First-principles data

compound	space group	system	functional	remark	result
HfZr6N7	C2/m	-	PBEsol	-	density of states within about 0.4 eV of the Fermi level 0.309 states/eV per atom
Mn2Zn5	C2/c	(110) surface, 8.6 Å film	HISS	not the ground state; doubtful	spin polarisation near the Fermi level -17.41 %
ordered InP₀.₇₅Sb₀.₂₅(112̄0) surface	R3m, No. 160	t_film = 8.5 Å	r2SCAN	-	ionization energy 5.20 eV
AlPdPt₆	P4/mmm, No. 123	Ni dopant on a Pd site, site fraction 1/4	PBEsol	-	density of states within about 0.4 eV of the Fermi level 0.987 states/eV per atom